| Compound | Symmetry | System | Functional | Remark | Result |
|---|---|---|---|---|---|
| Pt2InSn2 | P6_3/mmc | - | r2SCAN | - | K0 118 GPa |
| B1 calcium oxide (210) surface | - | - | the study of adsorption in HSE06+D4 (starting from r²SCAN's structures) | - | energy of adsorption of fluorine from D4-corrected HSE06 0.164 eV |
| Co4Ni | I4/m | - | r2SCAN | - | magnetization M 1.61 μ_B/atom |
| HfZr (11-22) surface | P-6m2 | - | LDA | - | surface energy σ 2.07 J/m^2 |
| RhW7Se16 | Amm2 | - | r²SCAN+rVV10 | - | formation enthalpy -0.51 eV atom⁻¹ |
| Cd2ZnS3 | Imm2 | neutral Cd-site vacancy (V_Cd), Cd-rich limit | r²SCAN+rVV10 | - | formation enthalpy 4.31 eV |
| Li3Sc5S8 | R-3m | - | r²SCAN+rVV10 | - | density ρ 2.99 g/cm^3; E_hull (compound itself excluded from the hull) -5 meV atom⁻¹; E_coh per atom 5.25 eV atom⁻¹; D(EF) 0.25 per eV per atom |
| MgCoGe2O6 (010) surface | C2/c | - | r²SCAN+U | - | adsorption energy of atomic hydrogen on a surface anion 0.77 eV |
| ScNb2B6 (0001) surface | P6/mmm | sites: 2 | RPA, on RPBE's structures | - | adsorption energy of CO in the random phase approximation -1.35 eV |
| Cs2Pb2Te3 | I2_13 | - | r²SCAN+rVV10 | - | formation enthalpy -0.71 eV atom⁻¹ |
| Sr4V4O11 | Pm | - | r²SCAN+U | - | K0 143 GPa |
| chalcopyrite CuGaS2 | I-42d | - | r²SCAN+rVV10 | - | magnetization M 0.00 μ_B/atom |
| HfZr4TiSi4 | P4/m | - | r2SCAN | - | largest local moment 0.85 μB; saturation magnetic polarisation Js 0.00 T; absolute spin polarisation at the Fermi level 0.00 %; energy change from FM to the most stable non-FM ordering -34 meV per magnetic atom |
| BaNb2O6 | Pmma | (201) surface | r2SCAN | may be polar | surface energy σ 0.91 J/m^2 |
| Nb2W3Mo2 | I4/mmm | - | r2SCAN | - | magnetization M 0.00 μ_B/atom |
| NaGaTiO4 | Pmmn | - | r²SCAN+U | - | formation enthalpy -2.58 eV atom⁻¹ |
| LaSbS3 | P2_1/c | - | r²SCAN+rVV10 | - | K0 30 GPa |
| WCd3Zn4Sn8Sb16 | I-4 | - | r²SCAN+rVV10 | - | K0 48 GPa |
| Ce2Mg6Si3 | P-62m | - | r2SCAN | - | formation enthalpy -0.33 eV atom⁻¹ |
| Nb2NiTe4 | P-3m1 | - | r²SCAN+rVV10 | - | formation enthalpy -0.40 eV atom⁻¹ |
| Ca2Ge7O16 | P-4b2 | - | r2SCAN | - | density ρ 4.66 g/cm^3; E_hull (compound itself excluded from the hull) 2 meV atom⁻¹; E_coh per atom 5.19 eV atom⁻¹ |
| HoOsGeH | P4/nmm | - | HSE06 | - | average volume per atom 14.9 A^3/atom |
| Cu2HgIn2S5 | C222_1 | - | HSE06 | - | calculated band gap Eg 0.97 eV |
| NaLa(CO3)2 | Pmc2_1 | - | r2SCAN | - | formation enthalpy -2.31 eV atom⁻¹ |